Calculated properties

According to r2SCAN+rVV10, C12H12Ho2N2O16 [P-1] has a hole mass 20° off [1−10] of 4.8 m₀, a hole effective mass at 24° from the a axis of 6.6 m₀ and a hole effective mass at 10° from the normal to the ab plane of 20 m₀.
At the r2SCAN+rVV10 level, AlK6P3 [P21/m] shows a hole effective mass at 7° from the normal to the ab plane of 1.2 m₀, a hole effective mass along the b axis of 2.9 m₀ and a hole effective mass at 7° from the a axis of 3.5 m₀.
At the r2SCAN+rVV10 level, C4HN7O3 [P21/c] shows a hole effective mass along the b axis of 3.2 m₀ and a m* of holes at 27° from the normal to (100) of 15 m₀.
At the r2SCAN+rVV10 level, LaSrPS [R3m] shows an effective mass of holes in the a–b plane of 1.0 m₀ and a hole effective mass along the c axis of 1.1 m₀.
According to r2SCAN, K2H2S [I4/mmm] has an effective mass of holes in the a–b plane of 6.0 m₀ and a hole effective mass along the c axis of 2.4 m₀.
At the r2SCAN+rVV10 level, UH2I2Cl2 [C2/m] shows a hole effective mass along the b axis of 1.3 m₀ and a hole eff. mass (a direction) of 17 m₀.
At the r2SCAN+U level, VFeO4-I shows a hole mass 19° off [111] of 12 m₀ and a hole mass 16° off [1−11] of 14 m₀.
At the r2SCAN+rVV10 level, RbCdP [P63/mmc] shows an effective mass of holes in the a–b plane of 0.28 m₀ and a hole effective mass along the c axis of 5.7 m₀.
At the r2SCAN+U level, FeLa2CaO6 [C2/m] shows a m* of holes at 5° from the normal to (100) of 0.96 m₀, a m_h at 5° to [001] of 9.7 m₀ and a hole effective mass along the b axis of 10 m₀.
At the r2SCAN+rVV10 level, MnSrBaSe3 [Pnma] shows a hole effective mass along the c axis of 1.5 m₀, a hole eff. mass (a direction) of 2.7 m₀ and a hole effective mass along the b axis of 9.2 m₀.
According to r2SCAN+rVV10, Sn2In2Te5 [C2/m] has a m_h at 2° to [001] of 0.22 m₀, a hole effective mass along the b axis of 0.30 m₀ and a m* of holes at 2° from the normal to (100) of 0.94 m₀.
According to r2SCAN+rVV10, C6H20Br2N2O2 [P-1] has an effective hole mass at 2 degrees from the direction perpendicular to the a–c plane of 3.5 m₀, a m_h at 8° to [001] of 15 m₀ and a m* of holes at 8° from the normal to (100) of 43 m₀.
At the r2SCAN+rVV10 level, AuKI4 [P21/c] shows a m_h at 3° to [001] of 1.3 m₀, a hole effective mass along the b axis of 1.8 m₀ and a m* of holes at 3° from the normal to (100) of 10 m₀.
At the r2SCAN level, PbLiKO3 [P21/m] shows a hole effective mass along the b axis of 3.7 m₀, a m* of holes at 7° from the normal to (100) of 7.7 m₀ and a m_h at 7° to [001] of 30 m₀.
According to r2SCAN+U, Zn3MnF8 [Cm] has a hole mass 2° off [10−1] of 12 m₀ and a hole effective mass at 22° from the normal to the ab plane of 21 m₀.
According to r2SCAN+rVV10, IrCaF6 [C2/m] has a hole mass 5° off [101] of 19 m₀ and a hole mass 9° off [10−1] of 42 m₀.
At the r2SCAN+rVV10 level, C15H14O7 [P21] shows a hole effective mass along the b axis of 7.2 m₀ and a hole effective mass at 2° from the a axis of 24 m₀.
At the r2SCAN+rVV10 level, HgCsSbTe3 [Cmc21] shows a hole eff. mass (a direction) of 0.31 m₀, a hole effective mass along the c axis of 0.35 m₀ and a hole effective mass along the b axis of 0.61 m₀.
According to r2SCAN+U, MgMn5O9F [P1] has a hole effective mass at 17° from the normal to the ab plane of 8.1 m₀ and a hole effective mass at 8° from the a axis of 20 m₀.
At the r2SCAN level, AgMg3C4O12 [C2] shows a hole mass 6° off [10−1] of 6.7 m₀, a hole effective mass along the b axis of 44 m₀ and a hole mass 19° off [101] of 48 m₀.
According to r2SCAN+rVV10, Tb6NiBr10 [P-1] has a hole effective mass at 10° from the b axis of 0.77 m₀, a m* of holes at 26° from the normal to (100) of 1.9 m₀ and a hole effective mass at 12° from the normal to the ab plane of 5.2 m₀.
At the r2SCAN+rVV10 level, BaAuScSe3 [Cmcm] shows a hole eff. mass (a direction) of 0.31 m₀, a hole effective mass along the c axis of 0.92 m₀ and a hole effective mass along the b axis of 2.7 m₀.
According to r2SCAN+rVV10, Ga2SO9TeH2 [P21/m] has a m* of holes at 20° from the normal to (100) of 4.9 m₀, a m_h at 20° to [001] of 12 m₀ and a hole effective mass along the b axis of 25 m₀.
At the r2SCAN+rVV10 level, C17H10BrNO4 [P21] shows a hole effective mass along the b axis of 18 m₀ and a hole mass 11° off [101] of 26 m₀.